{"compound": "Sn3CuO4", "space_group": "P4mm", "system": "In substituting for Cu, 1 in 4", "method": "AM05", "remark": "doubtful: it includes the strain energy of another functional's geometry", "substitutional energy [eV]": -1.40}
{"compound": "SnHgTi₂", "space_group": "Pmmm", "system": "(110) surface plane, slab thickness = 9.7 Å", "method": "LDA", "average DOS within approximately ±0.2 eV of the Fermi level [states/eV per atom]": 1.034}
{"compound": "Al₂AgCo", "space_group": "P4/mmm", "system": "(110) surface plane, slab thickness = 4.0 Å", "method": "PBEsol", "remark": "doubtful", "spin polarization P close to the Fermi level [%]": -10.53, "largest on-site spin moment [μB]": 0.509}
{"compound": "AlBN₂", "space_group": "Cm", "system": "N-site C (site 5 of 6), substitution level 1/18", "method": "rev-vdW-DF2", "unit-cell parameter a [Å]": 11.02, "unit-cell parameter b [Å]": 2.728, "length of lattice vector c [Å]": 7.680, "d_avg (doped site to nearest atom) [Å]": 1.482, "relative change in mean atomic volume [%]": 1.069}
{"compound": "Ni3Sn-type Al₃La", "system": "(0001) surface plane, slab thickness = 9.2 Å", "method": "PBEsol", "surface energy per unit area [J/m²]": 1.26}
{"compound": "RuO₂", "space_group": "P4₂/mnm", "system": "(001) surface plane, slab thickness = 15.5 Å", "method": "PBE", "remark": "doubtful: it includes the strain energy of another functional's geometry", "surface energy per unit area [J/m²]": 1.74}
{"compound": "ordered In₀.₅Al₀.₅N", "space_group": "P3m1", "system": "neutral native N interstitial, 36-site supercell, all Δμ = 0 relative to the elemental phases", "method": "PBEsol", "formation enthalpy [eV]": 2.79}
{"compound": "Ba2ScTaO6", "space_group": "Amm2", "system": "Cl substituting for O (next to 2 Ta), 1 in 18", "method": "SCAN", "remark": "doubtful", "net spin magnetic moment per cell [μB]": 0.333, "largest on-site spin moment [μB]": 0.095}
{"compound": "NbV2As", "space_group": "Ama2", "method": "PBEsol", "remark": "doubtful", "V₃As–Nb₃As mixing energy (Pm-3n endmembers as reference) [meV atom⁻¹]": 59.91}
{"compound": "Sr2CuO3", "space_group": "Immm", "system": "(001) surface, 12.5 Å film", "method": "PBEsol+D3(BJ)", "remark": "doubtful", "average DOS within approximately ±0.2 eV of the Fermi level [states/eV per atom]": 0.113}
{"compound": "Co₂La₂O₃Se₂", "space_group": "I4/mmm", "system": "(100) surface plane, slab thickness = 4.0 Å", "method": "HSEsol", "remark": "not the ground state", "largest on-site spin moment [μB]": 2.270}
{"compound": "HfZrPbCaO₆", "space_group": "R3m", "method": "PBE", "remark": "doubtful: the cell and its end members may not have kept one structure", "Pb₂ZrHfO₆–Ca₂ZrHfO₆ mixing energy (R3m endmembers as reference) [meV atom⁻¹]": 2.535}
{"compound": "ordered Sn₀.₁₂₅Ge₀.₆₂₅Si₀.₂₅", "space_group": "P3m1", "system": "neutral Si vacancy (next to 1 Ge and 3 Sn), 32-site supercell, all Δμ = 0 relative to the elemental phases", "method": "PBEsol", "remark": "doubtful: it includes the strain energy of another functional's geometry", "formation enthalpy [eV]": 1.33}
{"compound": "ZnMnCdMg₃O₆", "space_group": "Cm", "method": "PBEsol", "average DOS within approximately ±0.4 eV of the Fermi level [states/eV per atom]": 0.063, "spin polarization P close to the Fermi level [%]": 66.65, "largest on-site spin moment [μB]": 4.298, "Mg₃CdZn₂O₆–Mg₃CdMn₂O₆ mixing energy (Cm endmembers as reference) [meV atom⁻¹]": -1.234}
{"compound": "PbS", "space_group": "P6₃mc", "method": "PBE", "unit-cell parameter a [Å]": 4.141, "length of lattice vector c [Å]": 7.604, "ρ [g/cc]": 7.039, "⟨d_NN⟩ [Å]": 2.848, "smallest interatomic separation [Å]": 2.848, "measured": "PbS (galena, Fm-3m): density 7.6 g/cm³"}
{"compound": "GeS₂", "space_group": "I-42d", "system": "neutral Ge vacancy, 24-atom supercell, Ge-rich conditions", "method": "r²SCAN", "remark": "doubtful: it includes the strain energy of another functional's geometry", "formation enthalpy [eV]": 3.69}
{"compound": "SnSi2CGe2", "space_group": "Imm2", "system": "(100) surface, 7.2 Å film", "method": "optB88-vdW", "work function [eV]": 4.79}
{"compound": "ZrHf₃S₅Se₃", "space_group": "Pm", "system": "2D sheet, 1-layer", "method": "PET-MAD-S 1.6+D3(BJ) (machine-learned potential)", "cleaving energy [J/m²]": 0.34}
{"compound": "CSi₃", "space_group": "P3m1", "system": "(11-20) surface plane, slab thickness = 8.4 Å", "method": "optB88-vdW", "surface energy per unit area [J/m²]": 0.83}
{"compound": "SnBaS₂", "system": "film with its surfaces parallel to the (010) planes, ~12 Å thick, outermost Ba replaced by Sr", "method": "PBEsol", "electron affinity χ [eV]": 2.40}
{"compound": "PtNiCu2", "space_group": "Cm", "system": "(010) surface, 7.9 Å film", "method": "PBEsol", "surface energy per unit area [J/m²]": 2.18}
{"compound": "NaGeI₃", "space_group": "P2₁/m", "system": "2D sheet, 1-layer", "method": "MACE-MPA-0+D3(BJ) (machine-learned potential)", "ΔE_f [eV per atom]": -0.86}
{"compound": "monoclinic GaTe", "method": "r2SCAN+D3(BJ)", "electron band mass [m_0]": 0.24}
{"compound": "Os₂ThB₂", "space_group": "Fddd", "system": "Os-site Ir, 12.5% Ir-doped", "method": "PBEsol", "average DOS within approximately ±0.4 eV of the Fermi level [states/eV per atom]": 0.385}